Simulation summary

a free-standing (101) film of 5 cation layers cut from tetragonal (P42/nmc) HfO2, indexed on a 3.6 × 3.6 × 5.2 Å cell, at +3% biaxial strain, bare, held to its symmetry / r2SCAN+rVV10 (remark: not checked against measurements; keeps its phase only while its symmetry is held; the k-mesh can miss a band edge) / EA (bulk band edge, mean of both faces) 2.30 eV
freestanding Hf₀.₅Zr₀.₅O₂ membrane with (011) faces and 6 cation layers, derived from the polar oIII polymorph (Pca2_1), polar c axis, alternating Hf/Zr planes, (1×2) surface cell, 1 O²⁻ added to the positive face and as many removed from the negative face per 75 Å² / one-shot HSE06 on r2SCAN+rVV10 orbitals and geometries (remark: not checked against measurements; the k-mesh can miss a band edge) / electron affinity from the bulk CBM at the positive polar surface 1.38 eV / electron affinity (EA) based on the bulk conduction band edge, on the face with negative polarisation charge 1.09 eV
freestanding ZrO₂ membrane with (011) faces and 8 cation layers, derived from the polar oIII polymorph (Pca2_1), c as the polar axis, uptake of 4 H₂O per surface plus transfer of 1 H⁺ from the positive to the negative surface, cell area 38 Å² / r2SCAN+rVV10 (remark: not checked against measurements; some molecules are loosely bound and turn easily; sensitive to the arrangement of H; the k-mesh can miss a band edge) / electron affinity from the bulk CBM at the positive polar surface 2.67 eV / electron affinity (EA) based on the bulk conduction band edge, on the face with negative polarisation charge 1.73 eV